Calculated properties

* Ta4RhSi [I422]: SOGGA11 enthalpy of formation -0.45 eV per atom
* Sr3ZnS4 [No. 123]: mBEEF enthalpy of formation -1.80 eV per atom